First-principles data

With r²SCAN, we obtain for an O atom (bonded to 3 Zn; 3.28 Å from the defect) at interstitial H (charge -1; as H on metal; nearest metals Zn at 1.7 Å, Zn at 1.7 Å, Zn at 2.8 Å, Ga at 2.8 Å and Zn at 3.1 Å) in gallium zinc oxide (amorphous, 1 Ga per 2 Zn) (remark: such values missed their lab check; a learned potential made the glass; usually not the lowest form at this charge) a C_Q(¹⁷O) of 3.72 MHz and a quadrupole asymmetry parameter η of 0.37.
Calculations on a Zn atom (bonded to 4 O; 3.50 Å from the defect) (the higher in coupling of 2 such) at an O vacancy holding one H (charge -1; as H on metal; the missing O was bonded to 3 Ga; nearest metals Ga at 1.4 Å, In at 2.1 Å, Zn at 2.4 Å, Ga at 3.3 Å and Ga at 3.4 Å) in non-crystalline In–Ga–Zn oxide with [In]:[Ga]:[Zn] = 1:3:2 with r²SCAN (remark: such values missed their lab check; a learned potential made the glass; metals trap two of the electrons, and in HSE06 such forms are almost never as stable as charge +1; the sign means little, as η is near 1) yield a ⁶⁷Zn quadrupolar coupling constant C_Q of 29.8 MHz and a quadrupole asymmetry parameter η of 0.91.
With ωB97M-V/SMD//B3LYP-D4 with no outer waters, we obtain for the aqueous conversion of [ZnBr(H2O)5]⁺ (octahedral, singlet) to [ZnBr(H2O)4]⁺ (trigonal bipyramidal, singlet) (balanced by liquid water) (remark: not checked against measurements) a change in standard Gibbs free energy at 25 °C of -1.9 kJ/mol.
Calculations on substitutional Hf ($\mathrm{Hf_{Mo}}$) in Mo in Im$\bar{3}$m, cubic with r²SCAN + defect scattering theory yield a dρ_0/dc (c → 0) of 1.05 μΩ cm per at.%.